Computed values

When palladium-site gold (AuPd) (14-fold site) in magnesium palladium phosphide Mg2Pd5P2 in P4/mmm, No. 123 (on 1 of 20 sublattice sites) is calculated with r²SCAN, the density of electronic states g(E) within roughly 0.4 eV on either side of the Fermi level is 0.216 states/eV per atom. We ran PBEsol on LiPtPd2 in Cmmm and found that its density of electronic states g(E) within roughly 0.4 eV on either side of the Fermi level is 0.735 states/eV per atom, its Hill shear modulus is 65.41 GPa, its Young's modulus E in the Hill approximation is 173.5 GPa, its ν_VRH is 0.327, its longitudinal sound velocity vl (polycrystalline) is 4.528 km/s and its polycrystalline shear wave velocity is 2.298 km/s. When Ga3InAl2PAs5 in R3, No. 146 is calculated with HSE06 (remark: doubtful), the computed energy band gap is 1.4 eV. When the tantalum iron germanide TaFeGe in P-62m, No. 189 is calculated with PBEsol, the density of electronic states g(E) within roughly 0.2 eV on either side of the Fermi level is 0.784 states/eV per atom, the Hill shear modulus is 106.5 GPa, the Young's modulus E in the Hill approximation is 277.9 GPa, the C11 is 365.6 GPa, the C12 is 160.6 GPa and the C13 is 183.8 GPa. When the (010) surface of Y2NiGe in P21/m (6.1 Å film) is calculated with r²SCAN+rVV10, the work function φ is 3.4 eV. We ran r²SCAN+SOC on tellurium-site bromine (BrTe) in zirconium telluride Zr7Te in Fm-3m, No. 225 (on 1 of 4 sublattice sites) and found that its density of electronic states g(E) within roughly 0.4 eV on either side of the Fermi level is 1.153 states/eV per atom. When a (100)-oriented surface of Ag2SrSbAs in P4/nmm, No. 129 (11.5 Å thick) is calculated with HSE06, the computed energy band gap is 0.0 eV. We ran PBEsol on Cd5HgSeTe5 in P3m1 and found that its computed HOMO-LUMO energy gap ΔEHL is 0.070 eV.